Calculated properties

Pt4Ni2Fe3 in Imm2, orthorhombic by r2SCAN (remark: doubtful: it includes the strain energy of another functional's geometry) => energy of mixing from Fe5Pt4 and Ni5Pt4 in the I4/mmm structure -79.03 meV/atom